Q: What does r2SCAN meta-GGA give for an In atom (bonded to 5 O; to 6 O without the defect; 1.89 Å from the defect) at an O vacancy (charge 0; the missing O was bonded to 2 In and 2 Ga; nearest metals Ga at 1.3 Å, In at 1.9 Å, In at 2.2 Å, Ga at 2.6 Å and Ga at 3.6 Å) in indium gallium oxide (amorphous, 1 In per 1 Ga) (remark: not checked against measurements; a learned potential made the glass; with the core hole its sign may differ)?
A: The In 1s BE shift (initial state only) vs. mean In BE of the defect-free film is -0.28 eV and the In 1s binding energy shift without final-state effects, relative to the same atom in the absence of the defect is 0.26 eV.

Task: estimate the r2SCAN meta-GGA result for an In atom (bonded to 6 O; 2.61 Å from the defect) at interstitial H (charge -1; as a hydroxyl; nearest metals In at 2.6 Å, In at 2.6 Å, In at 2.6 Å, Ga at 2.8 Å and In at 2.9 Å) in indium gallium oxide (amorphous, 2 In per 1 Ga) (remark: not checked against measurements; a learned potential made the glass; it may ionize in a larger cell; metals trap two of the electrons, and in HSE06 such forms are almost never as stable as charge +1; without the cell's charged background, about 0.2 eV higher per unit of positive charge; with the core hole its sign may differ).
Answer: In 1s BE shift (initial state only) vs. mean In BE of the defect-free film -0.30 eV and In 1s binding energy shift without final-state effects, relative to the same atom in the absence of the defect -0.19 eV

Q: What does r2SCAN meta-GGA give for an In atom (bonded to 6 O; to 5 O without the defect; 3.45 Å from the defect) at an O vacancy (charge +2; the missing O was bonded to 3 In; nearest metals In at 2.2 Å, In at 2.3 Å, In at 2.4 Å, In at 3.1 Å and In at 3.2 Å) in am-In2O3 (remark: not checked against measurements; a learned potential made the glass; without the cell's charged background, about 0.2 eV higher per unit of positive charge; with the core hole its sign may differ)?
A: The In 1s BE shift (initial state only) vs. mean In BE of the defect-free film is -0.27 eV and the In 1s binding energy shift without final-state effects, relative to the same atom in the absence of the defect is -0.02 eV.